Calculated properties

Formula & Symmetry & System & Method & Remark & Result \\
\hline
β-Si3N4(0001) with 6.0 F and 6.0 NH per nm² & - & recoil ejection of H from the surface, kick 50° from the outward normal at a random open azimuth to the H atom, which has 1 H-N bond to the surface and lies 0.45 Å below the highest atom, 1.50 nm² cell at 0 K & r2SCAN molecular dynamics & not checked against measurements & estimated outward kinetic energy of the ejected H atom after a recoil of 7.674 eV 0.55 eV; estimated outward kinetic energy of the ejected H atom after a recoil of 7.914 eV 1.60 eV; estimated outward kinetic energy of the ejected H atom after a recoil of 8.415 eV 1.59 eV; estimated outward kinetic energy of the ejected H atom after a recoil of 9.515 eV 1.15 eV; estimated outward kinetic energy of the ejected H atom after a recoil of 11.41 eV 1.36 eV \\
hafnium zirconate (HfZrO4) & Pc, no. 7 & substitutional La on the Hf site next to substitutional C on the O site, polar orthorhombic phase, Hf and Zr in alternate (001) planes, charge 0, spin 1/2, on the O site with 2 Hf and 2 Zr at a mean 2.19 Å, about C1 symmetry, nucleus: Zr with 6 O at 2.05 to 2.18 Å and 1 C at 2.59 Å, 2.59 Å from the atom with the most spin & PBEsol on HSE06 geometries & this charge is never the stable one & quadrupolar coupling constant of ⁹¹Zr -24.9 MHz; Voronoi spin population of the atom 0.077 electrons \\
reaction NiCp(NO)(g) → Ni(s) + 5/2 C2H2(g) + NO(g) & - & - & r2SCAN+rVV10//rev-vdW-DF2 & this method missed its lab check, putting depositions too far uphill & ΔE_el for the reaction 6.34 eV; thermodynamic driving force as ΔG of reaction at 200 °C, each gas at 1 bar 4.08 eV; thermodynamic driving force as ΔG of reaction at 300 °C, each gas at 1 bar 3.66 eV; thermodynamic driving force as ΔG of reaction at 400 °C, each gas at 1 bar 3.24 eV \\
4H-carborundum & - & H interstitial defect next to a Si antisite on the C site, C_h site, net magnetic moment 1 μB at q = 0 and 0 μB at q = -1, not the lowest-energy form but a metastable one at q = -1 & HISS & one charge is never the lowest (negative U); such values missed their lab check & photon energy of vertical emission on electron capture at charge 0, if radiative 0.70 eV; Franck-Condon photoionization energy for electron release from charge -1 2.56 eV; vertical optical emission energy, defect to valence band, charge -1 before capture 1.12 eV; vertical absorption energy for exciting a valence band electron to the defect at charge 0 2.98 eV \\
wurtzite aluminium nitride & - & substitutional As on the Al site, spin state with total moment 0 μB for defect charge +2 and 1 μB for defect charge +1 & HSE06 hybrid DFT & one charge is never the lowest (negative U); such values missed their lab check & Franck–Condon energy E_FC in final charge state +2, from the ground-state geometry of initial charge state +1 1.53 eV; dimensionless Huang–Rhys coupling constant S for the defect relaxing in charge state +2 from its charge +1 geometry 19; accepting-mode phonon energy ħΩ for charge state +2, along the +2/+1 configuration coordinate 79 meV; Franck–Condon energy E_FC in final charge state +1, from the ground-state geometry of initial charge state +2 1.26 eV; dimensionless Huang–Rhys coupling constant S for the defect relaxing in charge state +1 from its charge +2 geometry 19; accepting-mode phonon energy ħΩ for charge state +1, along the +2/+1 configuration coordinate 60 meV \\
rhenium (Re) & P63/mmc, no. 194 & freestanding (10-11) thin film (t = 1.9 nm), atomic layers: 18, termination: Re (both surfaces), as-cut outer layer spacing: 0.35 Å & PBEsol on rescaled r2SCAN geometries & not checked against measurements & energy per atom relative to the bulk crystal at 0 K 0.357 eV/atom; surface excess energy based on nominal area at 0 K 3.71 J/m^2 \\
Co_3 on low-temperature (α) cristobalite SiO2(101), 4.9 Cl·nm⁻² & - & - & r2SCAN+rVV10 & this method missed its lab check; reactions weren't searched for, so a lower one may exist & ΔE (surface-bond-breaking vs lowest-energy intact configuration) -2.79 eV \\
otherwise H-passivated Si(001)-2×1 surface & - & reaction GeH3Cl(g) → GeH3* + Cl* (dissociative adsorption) at neighbouring atoms of two dimers in one row (bare Si and bare Si), 2.36 nm² slab cell & r2SCAN+rVV10 & - & formed Ge-Si bond length in the final state (FS) 2.38 Å; formed Cl-Si bond length in the final state (FS) 2.09 Å \\
pristine InP(110) & - & F atom (in F3S, which has no bond to the surface; bonded to S; F-S 1.58 Å; one of 2 alike) of reacted SF6 (split into F3S (with no bond to the surface), 2 × F (on In) and F (on P)), 0.68 nm⁻² coverage & PBEsol ΔSCF on r2SCAN+rVV10 geometries & not checked against measurements; other products may be lower; less sure, as electrons probably drifted into a level that the hole pulls down & F 1s binding energy shift relative to F bonded to S in gas-phase SF6 -2.08 eV \\
tetragonal strontium titanium oxide & - & substitutional Co on the Ti site, net magnetization 1 μB (q = 0), 2 μB (q = -1), metastable geometry for q = -1 & DD-r2SCAN & the spin is unsure; a lower electronic state was found; depends on the cell's size; may include a distortion of the host itself; such values missed their lab check & photon energy of vertical emission on electron capture at charge 0, if radiative 1.20 eV; Franck-Condon photoionization energy for electron release from charge -1 3.51 eV; vertical optical emission energy, defect to valence band, charge -1 before capture 0.25 eV; vertical absorption energy for exciting a valence band electron to the defect at charge 0 2.56 eV \\
Be-substituted SiGe (F-43m, 3.12% Be occupancy on the Ge site, 7.3×10²⁰ cm⁻³) & - & neutral dopants arranged periodically in an ordered alloy, fixed undoped r2SCAN cell, without spin-orbit interaction & LAK on r2SCAN geometries & not checked against measurements & position of the L conduction-band minimum relative to E_c before doping 0.451 eV; doping shift ΔE_L − ΔE_c of the CB valley at L relative to the band edge 0.012 eV \\
tetragonal (P42/nmc) ZrO2 doped with Mg on 3.12% of the cation sites, with compensating vacancies on 1.56% and uncompensated vacancies on 3.12% of the O sites & - & relaxed lattice parameters and positions (zero stress), one Zr31MgO61 SQS, no configurational averaging & DFT-LDA & not checked against measurements & shortest edge length of the pseudo-cubic unit cell 5.024 Å; intermediate edge length of the pseudocubic cell 5.024 Å; longest pseudocubic axis 5.093 Å \\
the reaction HCOOH* → CHOH* + O* on Rh(111) precovered with 1.9 (EtCp) per nm² & - & 1.57 nm² cell & rev-vdW-DF2 & this method missed its lab check on clean surfaces' barriers; the clean surface's cell may differ in width & transition-state energy relative to that on the clean surface, both referenced to the gas phase -0.07 eV \\
polar o-HfO2 with 6.25% of the cations replaced by Y and 1.56% of the O sites left vacant as compensation & - & in-plane cell vectors of the polar phase's (111) plane scaled by +2% biaxial strain, own orientation of lowest energy, one special quasi-random Hf30Y2O63 cell & r2SCAN+rVV10 & not checked against measurements & shortest edge length of the pseudo-cubic unit cell 5.077 Å; intermediate edge length of the pseudocubic cell 5.107 Å; longest pseudocubic axis 5.287 Å \\
beryllium (Be) & P63/mmc, no. 194 & [10-10] tensile deformation with full transverse and shear relaxation & r2SCAN meta-GGA & - & deformation energy ΔE at 1% strain in tension 0.8 meV/atom; deformation energy ΔE at 2.5% strain in tension 4.8 meV/atom; deformation energy ΔE at 5% strain in tension 18.4 meV/atom; deformation energy ΔE at 7.5% strain in tension 39.7 meV/atom; deformation energy ΔE at 10% strain in tension 67.5 meV/atom; deformation energy ΔE at 12.5% strain in tension 100.8 meV/atom \\
Mo(110), with half a layer of O in threefold hollows (2×1) & - & O atom (in C12H27HfO3; bonded to C and Hf; one of 3 alike) of reacted Hf(OtBu)4 (split into C12H27HfO3 (on O) and C4H9O (on Mo)), coverage 0.55 per nm² & r2SCAN ΔSCF on r2SCAN+rVV10 geometries & not checked against measurements; other products may be lower & core-level O 1s binding-energy shift (relative to O bonded to C and Hf in gaseous Hf(OtBu)4, after adding the adsorbate-free surface's work function) -0.28 eV; initial-state part of the O 1s shift (relative to O bonded to C and Hf in gaseous Hf(OtBu)4, after adding the adsorbate-free surface's work function) 1.13 eV; final-state (screening) part of the O 1s shift (relative to O bonded to C and Hf in gaseous Hf(OtBu)4, after adding the adsorbate-free surface's work function) -1.41 eV \\
dissociation of adsorbed ZrBr into adsorbed Zr and Br on the Al-terminated (110) surface of D0₂₃-type ZrAl3 & - & - & harmonic transition-state theory on rev-vdW-DF2 & this method missed its lab check on barriers & log10(k_1/s⁻¹), forward step, T = 200 °C 0.3; log10(k_1/s⁻¹), forward step, T = 300 °C 2.4; log10(k_1/s⁻¹), forward step, T = 400 °C 3.9; log₁₀(k_−1/s⁻¹), reverse step, per site with θ = 1 for each reacting adsorbate, T = 300 °C 8.9 \\
boron nitride (BN) & F-43m, no. 216 & H interstitial defect, charge 0, C3v symmetry, atom: the defect's H, with 1 N and 1 B as neighbours & r2SCAN meta-GGA & - & highest local vibrational mode (LVM) frequency with only this atom allowed to move 2692 cm^-1; ν̃_E (intermediate-stiffness axis, all other atoms fixed) 1028 cm^-1; lowest principal Einstein frequency of the atom with the rest of the lattice held fixed 1027 cm^-1 \\
hydroxylated α-Al2O3(0001), with 15.3 bridging OH per nm² & - & Zr atom (in ClZr; bonded to Cl, and to 3 O of the surface) of the adsorbed product of the step O-H* + (O)2ZrCl2* → (O)3ZrCl* + HCl (earlier: ZrCl4 binds at O-H and loses Cl as HCl, then the grafted group loses Cl as HCl to another O-H), coverage 0.73 per nm² & r2SCAN ΔSCF on r2SCAN+rVV10 geometries & its lab check passed, but had no case like this; its calibration, in a metal, may not carry over; the product may have lower forms; less sure for a transition metal in a compound & Zr 3d5/2 BE (vs. E_vac of the adsorbate-free surface, one-point calibration to experiment) 185.47 eV \\
amorphous mixed oxide of indium, gallium and zinc in the atomic proportions 2:1:1 & - & O atom (of those within 4 Å) whose 1s level changes most at an O vacancy (charge 0) & LAK with a full core hole on r2SCAN geometries & such values missed their lab check; a learned potential made the glass; some sites may ionize in a larger cell; some sites include a lasting rearrangement of the glass & centre of gravity of the oxygen K-edge X-ray absorption from 528 to 548 eV, with 1 eV broadening and the energy scale set by the measured ZnO peak, smallest of 33 site values 537.81 eV; O K-edge absorption centroid (528–548 eV, 1 eV broadening, calibrated to the measured ZnO peak, maximum over 33 sites) 539.03 eV; site-to-site scatter of the normalized first moment of the O K-edge absorption spectrum (1σ, 33 sites) 0.28 eV; E_centroid (O K-edge XAS, 528–548 eV, 1 eV broadening, calibrated to expt. ZnO peak, avg. of the 4 sites bonded to 2 In + 1 Ga) 538.62 eV; centroid of the O K-edge X-ray absorption spectrum between 528 and 548 eV, broadened by 1 eV, aligned to the experimental peak of ZnO and averaged over the 6 sites where O is coordinated by 2 In, 1 Ga and 1 Zn 538.36 eV \\
amorphous HfO2 on single-layer MoS2 & - & S atom (bonded to 3 Mo at 2.39 to 2.40 Å; 2.9 Å from the defect's centre; 1.5 Å into the monolayer MoS2 from the interface) at an O vacancy (charge +2; 1.1 Å into the amorphous HfO2 from the interface) in a stack & r2SCAN ΔSCF on HSE06+D3(BJ) geometries & atoms' shifts narrowly missed their lab check; one small model of the interface; the defect has rebonded away from its first site & change in the same atom's S 2p binding energy on introducing the defect 0.29 eV \\
polar Pca2₁ ZrO2 with cation-site fractions of 3.12% Ge and 3.12% Ce & - & relaxed lattice parameters and positions (zero stress), one Zr30GeCeO64 SQS, no configurational averaging & r2SCAN+rVV10 & - & mean Ge charge state from Bader partitioning, positive for electron loss 2.50 e; mean Zr charge state from Bader partitioning, positive for electron loss 2.69 e; mean Ce charge state from Bader partitioning, positive for electron loss 2.41 e; mean O charge state from Bader partitioning, positive for electron loss -1.34 e \\
aqueous conversion of [Mg(C2H7O7P2)(H2O)4]⁺ (octahedral, singlet, ligand bound by 2 phosphoryl O, protonated at alcohol O and phosphoryl O ×3) to [Mg(C2H7O7P2)(H2O)5]⁺ (octahedral, singlet, ligand bound by 1 phosphoryl O, protonated at alcohol O and phosphoryl O ×3) & - & balanced by liquid water; ligand, in any protonation state: 1-hydroxyethane-1,1-diphosphonate & ωB97M-V/SMD//B3LYP-D4 with 12 explicit outer waters and a learned potential's vibrations & not checked against measurements; unsure by about 10 kJ/mol & standard ΔG at 25 °C 21.0 kJ mol⁻¹ \\
a single Zn adatom on bare RuAl(110) & - & unreacted with the surface & RPBE & the same calculation in r2SCAN+rVV10 missed its lab check & adatom binding energy E_b, free-atom reference (positive = bound) 1.17 eV \\
amorphous mixed oxide of indium, gallium and zinc in the atomic proportions 2:3:1 & - & Zn atom (bonded to 4 O; to 5 O without the defect; 2.15 Å from the defect) at an O vacancy holding one H (charge +1; as H on metal; the missing O was bonded to 2 Ga and 1 Zn; nearest metals Ga at 1.7 Å, Zn at 2.2 Å, Ga at 2.2 Å, Zn at 2.8 Å and Ga at 3.2 Å) & r2SCAN meta-GGA & not checked against measurements; a learned potential made the glass; includes a lasting rearrangement of the glass; without the cell's charged background, about 0.2 eV higher per unit of positive charge; with the core hole its sign may differ & initial-state chemical shift of the Zn 1s binding energy from its mean in the defect-free film 0.48 eV; initial-state Zn 1s core-level shift (CLS) from the same atom's binding energy in the pristine structure 0.43 eV \\
clean Co(0001) & - & surface Co atom (bonded to 9 Co, and to 2 C and Ru of the adsorbate; 0.1 Å above the adsorbate-free surface's top heavy atom) beside intact adsorbed tricarbonyl(1,3-cyclohexadiene)ruthenium, 1.19 nm⁻² coverage & r2SCAN on r2SCAN+rVV10 geometries & - & initial-state Bader charge of Co (no core hole) 0.16 e; net Bader charge of the core-ionized cobalt atom, core-hole charge included 0.06 e; on-site spin magnetic moment μ_s of Co (ground state, no core hole) 1.46 μ_B; Co atomic spin moment (core-hole state) 0.31 μ_B \\
Ti2AlN & P63/mmc & interstitial Sb & PBEsol on r2SCAN geometries & not checked against measurements; it pushes an atom of Al off its site & dissolution energy of Sb, referenced to bulk Sb 2.14 eV \\
CuAl & C2/m, no. 12 & F at a vacancy of Cu near Cu on Al's site, replacing a single Al atom at Wyckoff position 2d, unit cell with β = 125° & r2SCAN meta-GGA & another form has nearly the same energy & distance from the F defect atom to the nearest Cu site of the perfect lattice 1.54 Å \\
the reaction MoO2I* → MoOI* + O* on Si-terminated Mo5Si3(110) & - & - & optB88-vdW//rev-vdW-DF2 & the same calculation in rev-vdW-DF2 missed its lab check; the saddle has no imaginary mode on a rigid slab & activation barrier relative to the adsorbed reactant 0.45 eV \\
Al(100) surface carrying 6.3 adsorbed nitrogen atoms per nm², with no termination before adsorption & - & reaction NH3(g) → N(surface) + 3/2 H2(g), lateral cell area of 1.27 nm² & RPBE//r2SCAN+rVV10 & r2SCAN+rVV10 missed its lab check; a rebuilt layer, which a real surface needn't reach & integral reaction energy at this coverage, averaged from zero coverage -0.53 eV \\
thermal ALD of Ti5Si3 on Si/Ti-terminated Ti5Si3(0001) from Ti(N(CH3)2)2Cl2, then Si2H6 & - & doses: 10 Pa for 2 s then 100 Pa for 10 s, with 5 s purges & a mean-field microkinetic model on rev-vdW-DF2 (worse than guessing on published processes) & this model missed its lab check; growth from the precursor alone may be false; the model has no sink for the precursor's carbon, so any that stays limits growth; no growth of Ti5Si3, with solid SiC favoured; that may be false, as this functional puts deposition too far uphill; the precursor alone deposits more if its residues can form a compound & net Si gain per ALD cycle at a substrate temperature of 400 °C 0.00 atoms/nm²; net Ti gain per ALD cycle at a substrate temperature of 400 °C 0.00 atoms/nm² \\
gas-phase dissociative ionization e⁻ + Co(CO)(NO)(PMe3) → Co(CO)(PMe3)⁺ + NO + 2 e⁻ & - & - & PBE0-D3(BJ)//ωB97X-D3(BJ) & not checked against measurements & thermodynamic threshold (T = 0 K) 7.47 eV \\